Compound & Space group & Case & Method & Remark & Result \\
\hline
β-Ga2O3 & C2/m & Mn on Ga's site, charge -1, spin 5/2, on the Ga site with 6 O at a mean 2.00 Å, about Cs symmetry, nucleus: O with 2 Ga at 1.80 to 1.89 Å and 1 Mn at 2.09 Å, 2.09 Å from the atom with the most spin, mean of 2 alike & HSE06 hybrid DFT & - & net p spin on the atom (in its PAW sphere) 0.027 electrons \\
Ta(110) with 3.3 F per nm² on its terrace & - & etch step *TaF + *F → TaF2(g) (the Ta is an adatom, and takes F from the terrace), 1.23 nm² cell & r2SCAN+rVV10 & - & zero-point correction to the activation barrier -0.02 eV \\
amorphous HfO2 with 6.7 F atoms/nm² & - & surface Hf atom (bonded to 3 O and 3 F, and to F of the adsorbate; 2.7 Å below the adsorbate-free surface's top heavy atom) beside intact adsorbed XeF2, adsorbed at an areal density of 0.84/nm² & HSE06 ΔSCF on r2SCAN+rVV10 geometries & its lab check passed, but had no case like this; one small patch, and a learned potential made the glass; the surface is metastable, as it has a lower form; at best metastable, as a reacted form is lower; less sure for a transition metal in a compound & core-level Hf 4f7/2 binding-energy shift (relative to the substrate's own line) 0.87 eV \\
monolayer MoSe2 & - & etch step F2(g) → 2 F (together on 1 Se) (F2 breaking its F-F bond), 1.51 nm² supercell & r2SCAN+rVV10 & - & change in the cell's outward dipole (with the products adsorbed, from the surface before the step) -0.32 e Å \\
interstitial H at the coincidence interface of C54 TiSi2(001) with N-terminated wurtzite AlN(000-1) & - & 1 solute per 0.79 nm², 4:9 surface-cell coincidence, twist 0.1°, AlN strain 2.5% and 1.9%, axes set so that a < b < c & r2SCAN meta-GGA & this method missed its lab check; an idealized interface, with no sites tried inside the AlN; on the faces it's nearly two separate defects; the conductor would break within itself first; the fracture surfaces are metastable; includes a transfer of charge that parted faces wouldn't have & Rice-Wang change in the work of separation per solute atom (negative if embrittling) (solute on the AlN fracture surface) -2.22 eV; change in the work of separation per area (solute on the AlN fracture surface) -0.45 J/m² \\
C-type Y2O3 & - & copper-for-yttrium substitution, 6-coordinate Y site, mean Y–O bond length 2.28 Å, spin-only moments 2 μB (charge 0) and 1 μB (charge -1), charge -1 in a higher-lying local minimum & HISS & this method missed its lab check & transition level above valence band (0/-1) 1.76 eV; transition level below conduction band (0/-1) 4.66 eV \\
Sc2O3 in the amorphous state & - & reaction Sc-O + HF → Sc-F + H-O of one molecule with one Sc-O bond, lowest value found among bonds of this type & rev-vdW-DF2 on r2SCAN+rVV10 geometries & the same calculation in r2SCAN+rVV10 missed its lab check on reaction energies; a learned potential made the glass; the search is unsure in glasses with a metal; the attacked bond doesn't fully break & reaction energy (from the free gas and the empty glass, negative if favourable) -1.67 eV \\
surface formed by adsorbing HCl on bare GaAs(110) at an areal density of 6.7 nm⁻² & - & surface unit cell of 1.35 nm² & r2SCAN+rVV10 & a rebuilt layer, which a real surface needn't reach & mean Bader charge (added Cl bonded to 1 Ga) -0.60 e; mean Cl-Ga bond length (added Cl bonded to 1 Ga) 2.171 Å \\
amorphous In-Ga-Zn oxide (In:Ga:Zn = 1:4:1) & - & Ga atom (bonded to 4 O; 3.64 Å from the defect) at an O vacancy (charge 0; the missing O was bonded to 1 In, 1 Ga and 2 Zn; nearest metals Zn at 1.7 Å, In at 1.7 Å, Zn at 1.8 Å, Ga at 2.4 Å and Ga at 3.6 Å) & LAK on r2SCAN geometries & such values missed their lab check; a learned potential made the glass & quadrupole coupling C_Q of ⁷¹Ga 11.4 MHz \\
α-quartz SiO2(10-10) with a vicinal silanol density of 7.6 nm⁻² & - & etch step (*O)SiF3 + HF(g) → *OH + SiF4(g) (HF breaking the last Si-O back bond, with a neighbouring group of the surface as the proton's relay; once the site has reacted with 2 HF), 1.31 nm² supercell & r2SCAN+rVV10 & this method missed its lab check on barriers; a higher saddle may lie on the way; other bonds change too; the saddle covers only a later part of the step & activation barrier (from the adsorbed state) 0.63 eV; transition-state energy (relative to the separated reactants) -0.03 eV \\
adsorbed Al(CH3)3 splitting into adsorbed Al(CH3)2 and adsorbed CH3 on the Al-terminated (110) facet of Al3Ti, precovered with 3.6 N(CH3)2 nm⁻² & - & 1.4 nm² surface supercell & r2SCAN+rVV10//rev-vdW-DF2 & the same calculation in rev-vdW-DF2 missed its lab check on clean surfaces' barriers; an adsorbed state may be short-lived; it may split as it lands; the layer rearranges into a higher form than its reference, and a lower one may exist; the barrier may be far too high, as the top wasn't joined to the reactant; no saddle, as the path falls straight to the products; further bonds break past the saddle & energy of the proposed path's top above the adsorbed reactant 0.95 eV \\
orthorhombic PdSi & Pnma & (001) facet, MnP-type structure, axes b < a < c, 18.4 Å slab, with a stepped cut in a cell of 6.56 × 6.56 Å at 116°, for the Pd atom 0.99 Å below the outermost atom & r2SCAN meta-GGA & - & Bader charge -0.68 e; shortest Pd-Si distance 2.391 Å \\
amorphous HfO2 on single-layer MoS2 & - & O atom (bonded to 4 Hf at 2.09 to 2.39 Å; 4.6 Å from the defect's centre; 5.1 Å into the amorphous HfO2 from the other interface) at an O vacancy (charge +2; 4.2 Å into the amorphous HfO2 from the interface) in a stack & PBEsol ΔSCF on HSE06+D3(BJ) geometries & atoms' shifts narrowly missed their lab check; one small model of the interface & core-level O 1s binding-energy shift (relative to the mean line inside the amorphous HfO2 without the defect) 0.71 eV; initial-state part of the O 1s shift (relative to the mean line inside the amorphous HfO2 without the defect) 0.80 eV; final-state (screening) part of the O 1s shift (relative to the mean line inside the amorphous HfO2 without the defect) -0.09 eV \\
a shorted capacitor of tetragonal (P4mm) PbTiO3 (001) on SrO-ended SrRuO3(001) and under Pd(001) & - & 17 cation planes thick, ending in TiO2, cubic perovskite SrRuO3 and fcc Pd strained to fit the film, abrupt single-domain model, polarized toward the top interface & PBEsol on r2SCAN+rVV10 geometries & the same calculation in HSE06 missed its lab check; sensitive to spin; a band edge is near the Fermi level in r2SCAN+rVV10, so carriers may spill into the film & electron barrier (interface that the polarization points away from) 1.11 eV; electron barrier (interface that the polarization points toward) -0.06 eV; hole barrier (interface that the polarization points away from) 0.46 eV; hole barrier (interface that the polarization points toward) 1.63 eV \\
reaction Rh(acac)(cod)* → Rh(acac)* + cod* on Rh(111) precovered with 5.7 NH per nm² & - & 1.57 nm² cell, acac: acetylacetonate, cod: 1,5-cyclooctadiene & RPBE//rev-vdW-DF2 & the clean surface's value is doubtful; only an estimate, as no saddle converged; it binds differently on the clean surface & energy of the transition state less that on the clean surface, both relative to the gas 0.37 eV \\
β-Si3N4 & - & selenium-for-nitrogen substitution, S = 1/2 center of charge -2 and roughly C1 symmetry, on the N site coordinated by 3 Si at 1.74 Å on average & r2SCAN on HSE06 geometries & this charge is never the stable one & net spin on all the N atoms 0.24 electrons; net spin on all the Se atoms 0.13 electrons; net spin on all the Si atoms 0.62 electrons \\